Calculated properties

Formula; Symmetry; Functional; Result
C3Sb4; P-1, #2; r²SCAN+rVV10; net moment 0.0 μB/atom
pentavanadium octasulfide; C2/m, #12; DFT-r2SCAN; energy of formation -1.2 eV/atom
MnCu2; Pmma, #51; DFT-r2SCAN; "shear modulus 53 GPa; Young's modulus 141 GPa"
Cu2NiWO5; P-1, #2; r²SCAN+U; energy of formation -1.3 eV/atom